First-principles data

crystal & system & theory & remark & defect formation energy at charge +1, measured from the H-passivated configuration of the site [eV] & defect formation energy at charge 0, measured from the H-passivated configuration of the site [eV] & defect formation energy at charge -1, measured from the H-passivated configuration of the site [eV] \\
\hline
Si dangling bond (backed by three O) near the interface of SiO2 on Si(001) under 1.5% biaxial compression & 3.3 Å into the amorphous SiO2 from interface 2, Fermi level at the VBM of Si, against H2 molecules & r2SCAN meta-GGA & one site in one model; not checked against measurements & 2.25 & 1.87 & 3.31 \\